Calculated properties

RbCaCO3F (P-6m2), (11-20) surface, 7.7 Å film
functional: HSE06
E_surf: 0.43 J m-2

Ba3SiS2O3 (R3m)
functional: PBEsol
enthalpy of formation: -2.37 eV per atom

V4Mo2MnFe (Pmm2)
functional: PET-OMat-S (machine-learned potential)
enthalpy of formation: -0.15 eV per atom

L12 TiPd3 (Pm-3m), (311) surface, 5.8 Å film
functional: EAM (force field)
E_surf: 1.72 J m-2

Al3InSc2N6 (P-3m1), germanium-on-aluminum substitution (GeAl) (site 2 of 2), 1 in 12
functional: vdW-DF-cx
remark: doubtful: it includes the strain energy of another functional's geometry
ΔE_sub: 3.67 eV

Cu3AgTi2 (P3m1)
functional: PBEsol
min. optical phonon freq. at Γ (imag. as negative): 51.55 1/cm

PbCd2ZnSe4 (Cm), (010) surface, 6.4 Å film
functional: HSE06
calculated lowest direct bandgap: 2.353 eV

Ni5Cr (P4/mmm)
functional: PBEsol
remark: doubtful
net magnetization: 0.34 μB/atom

GaPt2SrGe(100) surface (P4/nmm), 8.6 Å film
functional: r2SCAN+D3(BJ)
calculated E_g: 0.00 eV

AgAuZr6(100) surface (I4/mmm), 6.7 Å film
functional: HSE06
DOS near E_F (about ±0.2 eV): 1.005 states/eV per atom

Tl2YRbI6 (R3)
functional: PBEsol
remark: doubtful
effective mass of electrons: 1.83 m₀

NbNi3, (0001) film, about 13 Å thick
functional: HSE06
DOS near E_F (about ±0.2 eV): 0.301 states/eV per atom

In2AlB3P3Sb3 (P31m)
functional: HSE06
compression modulus: 85 GPa

CuNiRu2 (P4/mmm)
functional: r2SCAN+rVV10
enthalpy of formation: 0.28 eV per atom

Ga6SbAs5 (P31m), beryllium-on-gallium substitution (BeGa) (site 2 of 3), 1 in 18
functional: r2SCAN
remark: doubtful
ΔE_sub: 0.63 eV

GaMnMg2N4 (Pmn21), neutral nitrogen vacancy (VN) (site 2 of 3), 32-atom cell
functional: B3LYP
calculated largest E_g near the Fermi energy: 1.321 eV
calculated energy of the lowest unoccupied state relative to the highest occupied state: 1.321 eV
total spin moment per cell: 9 μ_B
largest atomic spin magnetic moment: 2.395 μ_B

Cu3Pd (P63/mmc), neutral copper vacancy (VCu), 24-atom cell, Pd-rich
functional: r2SCAN+rVV10
formation energy: 1.19 eV

CrBa2O3F(100) surface (P4/nmm), 5.9 Å film
functional: PBEsol
net magnetization: 0.43 μB/atom

BSi2P (I-42d)
functional: LDA
Hill shear modulus: 97.34 GPa
Hill Young's modulus E_H: 231.4 GPa
elastic constant C11: 222.3 GPa
elastic constant C12: 75.47 GPa
elastic constant C13: 74.89 GPa
elastic constant C33: 220.2 GPa

VNICl3 (P-1), two-dimensional structure, 1 layer
functional: HSE06+D3
conduction band minimum below the vacuum level: 4.83 eV

hexagonal lanthana (P-3m1), vanadium-on-lanthanum substitution, 1 in 18
functional: PBEsol
remark: doubtful
largest atomic spin magnetic moment: 1.323 μ_B

SnAu2Ca5 (Fmmm), neutral tin antisite on the calcium site (SnCa) (site 1 of 3), 32-atom cell, from the pure elements
functional: HSE06
remark: doubtful: it includes the strain energy of another functional's geometry
formation energy: 0.04 eV

La2MgSiO6(100) surface (I4/m), 10.7 Å film
functional: PBEsol
E_surf: 1.21 J m-2

TiHfSi(10-10) surface (P-62m), 18.0 Å film
functional: HSE06
remark: doubtful: it includes the strain energy of another functional's geometry
E_surf: 2.62 J m-2

Sc3Zr5Si (Fmm2)
functional: optB88-vdW
remark: doubtful: it includes the strain energy of another functional's geometry
enthalpy of formation: -0.14 eV per atom

Ta2Hf2C3 (R3m)
functional: r2SCAN
remark: doubtful: the average over energy may be far from the value at the Fermi level itself, and can even change the other way
DOS near E_F (about ±0.4 eV): 0.383 states/eV per atom

Bi5S8 (F-43m)
functional: PBEsol
DOS near E_F (about ±0.4 eV): 0.370 states/eV per atom

OsMgO4(010) surface (Cmmm), 9.7 Å film
functional: MS-B86bl
workfunction: 5.66 eV

CuMgCa(100) surface (Pbcm), 11.4 Å film
functional: HSE06
remark: doubtful: it includes the strain energy of another functional's geometry
E_surf: 0.63 J m-2

Bi2SnBa2 (P4/mbm), neutral barium vacancy (VBa), 30-atom cell, from the pure elements
functional: HSE06
remark: doubtful: it includes the strain energy of another functional's geometry
formation energy: 2.70 eV

Au4HfSc (P4/mmm)
functional: mBEEF
calculated E_g: 0.00 eV

PdAu7Ag4 (P-1), neutral Au vacancy (site 2 of 4), 24-atom cell, from the pure elements
functional: r2SCAN
formation energy: 0.87 eV